* β-Si3N4(0001) with mixed OH/NH termination (6.0 and 6.0 groups per nm², respectively), reaction O-H* + MoCl5 → O-MoCl4* + HCl, cell footprint 1.50 nm²: r2SCAN+rVV10 (remark: the slab has a lower form) lower bound for the imaginary normal-mode frequency of the first-order saddle point 781 1/cm, zero-point correction to the TS energy referenced to the separated reactants -0.15 eV
* bare Cu(100), ordered monolayer of the thiol C11H24S (R-SH → RS* + ½ H2, R = undecyl), 3.94 molecules per nm², 1 per cell: rev-vdW-DF2 (remark: not checked against measurements; without the metal adatoms that real thiolates bind) grafting energy per molecule from the vapour onto the ungrafted surface (favourable when negative) -2.30 eV, energy change per unit area on reaction of the gas with the uncoated surface (negative if energy is released) -9.1 eV/nm²
* HfO2(-111) (monoclinic, chlorinated surface, 9.2 Cl/nm²), reaction Hf* + 4 Cl* + H2(g) → Hf vacancy + HfHCl3(g) + HCl(g) at a top Hf atom (originally bonded to 4 O and 3 Cl), simulation cell with a 1.31 nm² cross-section parallel to the surface: ωB97M-V//r2SCAN+rVV10 (remark: r2SCAN+rVV10 missed its lab check on which materials etch; includes the strain of a crowded layer; may include a rearrangement of the surface) energy of the overall reaction per atom removed 3.66 eV
* nitrogen vacancy (V_N) in the vicinity of the Al2O3/GaN(0001) interface, depth 1.5 Å in GaN, interface 1 = Ga-polar (0001) GaN meeting Al2O3, 4 Ga nearest neighbours: r2SCAN (remark: one site in one model; a metastable level in HSE06; the defect moves or rebonds away from this site; includes a wider rearrangement of the stack; the same calculation in HSE06 missed its lab check) Fermi level position above the GaN VBM where the stable charge state changes between +2 and +1 0.40 eV
* C2H4 on Mo(111): detailed balance with unit sticking on rev-vdW-DF2 (remark: this method missed its lab check on binding energies) log10 k_des(200 °C) in s⁻¹ 0.1, log10 k_des(300 °C) in s⁻¹ 2.9, log10 k_des(400 °C) in s⁻¹ 4.9
* bare buckled-dimer Si(100)-p(2×2) + H (5.1 nm⁻²), recoil ejection of SiH from the surface, center-of-mass impulse on SiH along the outward normal, with its Si atom 1.39 Å below the highest atom and 3 Si-Si bonds to the substrate, cell area 1.18 nm², T = 0 K: RPBE on r2SCAN geometries (remark: the same calculation in r2SCAN missed its lab check on differences between elements' cohesive energies) energy cost of removing a neutral SiH group with both fragment and surface held rigid 6.28 eV
* freestanding (011)-oriented Hf0.5Zr0.5O2 thin film 8 cation layers thick, cut from the ferroelectric orthorhombic Pca2_1 phase, spontaneous polarization along c, Hf/Zr/Hf/Zr plane sequence, 1 OH⁻/37 Å² added to the + face, 1 H⁺/37 Å² to the − face: r2SCAN+rVV10 (remark: not checked against measurements) cation layer 7 effective coordination number (layers numbered from the +P face) 6.8, cation layer 8 effective coordination number (layers numbered from the +P face) 5.3
* added fluorine atom in amorphous TiSi, averaged over structural models, ZPE neglected: RPBE on rescaled r2SCAN geometries (remark: not checked against measurements; a site's energy may be too low, if the glass itself settled; a most stable site has a host atom moved to another place, and a lower one may have been missed; a learned potential made the glass) dissolution energy per atom from gaseous F2 at the most stable site -2.62 eV
* low-density amorphous InGaZnO4 (5.24 g/cm³), Zn atom (neighbours O at 1.84, 1.90 and 1.96 Å; nearest metal In at 2.83 Å; 2.94 Å from the defect) at an O vacancy (charge +2; the missing O was bonded to 1 In, 1 Ga and 1 Zn; nearest metals In at 2.6 Å, Zn at 2.9 Å and Zn at 3.4 Å): r2SCAN ΔSCF (remark: not checked against measurements; a learned potential made the glass; includes a lasting rearrangement of the glass; without the cell's charged background, about 0.2 eV higher per unit of positive charge) ΔEB(Zn 2p) with respect to the pristine-film Zn average 0.82 eV
* gas-phase reaction Si(CH3)2(N(CH3)2)2 + Si(OCH3)(OSiH3)3 → Si(CH3)2(OCH3)(N(CH3)2) + Si(OSiH3)3(N(CH3)2), second reactant: a molecular model of a methoxy group; surface modeled: silica: ωB97M-V//ωB97X-D3(BJ) (remark: not checked against measurements) ΔH_rxn at 298 K -5.6 kJ mol⁻¹, Gibbs free energy of the products relative to the reactants at 100 °C and 1 bar -8.2 kJ mol⁻¹, Gibbs free energy of the products relative to the reactants at 200 °C and 1 bar -9.3 kJ mol⁻¹, Gibbs free energy of the products relative to the reactants at 300 °C and 1 bar -10.5 kJ mol⁻¹, Gibbs free energy of the products relative to the reactants at 400 °C and 1 bar -11.7 kJ mol⁻¹
* methylated amorphous SiO2 (a model of SiOCH), with 2.8 Si-CH3 and 1.4 OH per nm², reaction C-H* + RuO4 → C-(RuO4·H)* at a full inhibitor layer of (dimethylamino)trimethylsilane (bound by SiMe3(NMe2) + H* → SiC3H9* + C2H7N; 0.7 per nm²), 1.45 nm² cell, gas at 10 Pa: transition-state theory on rev-vdW-DF2//r2SCAN+rVV10 (remark: not checked against measurements; one patch of a glass that a learned potential made; the slab may have a lower form; with estimated vibrations) Arrhenius Ea of the reaction from the adsorbed state at 250 °C 1.19 eV, log10(k/s⁻¹) from the adsorbed state at 250 °C 0.3, log10 of the back-reaction rate constant in s⁻¹ at 250 °C 1.0, log10 of forward reaction events per site per second at 250 °C, disregarding the reverse reaction -7.4
* Ru(CH3CH)* → Ru* + CH3CH* on the Ru(10-15) surface: harmonic transition-state theory on r2SCAN+rVV10//rev-vdW-DF2 (remark: the same calculation in rev-vdW-DF2 missed its lab check on barriers) 200 °C forward rate constant, log10(k/s⁻¹) 4.5, 300 °C forward rate constant, log10(k/s⁻¹) 6.0, 400 °C forward rate constant, log10(k/s⁻¹) 7.0, base-10 logarithm of the per-site reverse rate constant in s⁻¹ at 300 °C and unit coverages 7.0
* amorphous TiO2 with 4.1 OH/nm², reaction HfCp(OMe)3 → Hf(C5H5)(OMe)2* + OMe* (HfCp(OMe)3 = (cyclopentadienyl)trimethoxohafnium), cell footprint 1.46 nm²: optB88-vdW//r2SCAN+rVV10 (remark: not checked against measurements; one patch of a glass that a learned potential made) reaction energy to the adsorbed products, relative to the separated reactants -1.76 eV
* GaN, point defect S_N, +1 charge state, 1 × 10²⁰ defects per cm³, at 300 K within the relaxation time approximation, excluding scattering by free carriers: HSE06 (partly with r2SCAN force constants) + T-matrix and Boltzmann transport (remark: the same calculation in r2SCAN missed its lab check on dopants that give free carriers; the defect's scattering is probably a little low) upper cutoff frequency for 50% of the cumulative phonon thermal conductivity 2.3 THz, phonon MFP at 50% thermal conductivity accumulation 790 nm
* amorphous Al2O3 film surface carrying 7.2 fluorine atoms per nm², reaction Al* + 3 F* + 3 HI(g) → Al vacancy + AlI3(g) + 3 HF(g) at a top Al atom (originally bonded to 2 O and 2 F), simulation cell with a 1.11 nm² cross-section parallel to the surface: RPBE//r2SCAN+rVV10 (remark: r2SCAN+rVV10 missed its lab check on which materials etch; one patch of a glass that a learned potential made; the surface is metastable, as it has a lower form) energy of the overall reaction per atom removed 2.58 eV
* CH3CH2CH2C on the Si/Ti-terminated C54 TiSi2(131) surface (a < b < c setting): r2SCAN+rVV10//rev-vdW-DF2 (remark: the same calculation in rev-vdW-DF2 missed its lab check) formation energy (reference species: CH4(g), H2(g)) 2.51 eV